Simulation summary

Formula, Symmetry, Method, Theoretical minimum direct energy gap [eV]
trigonal Li2BaSr(PO4)2, #147, r2SCAN, 6.10
tetragonal Tl2MgNiF6, #123, r²SCAN+U, 3.99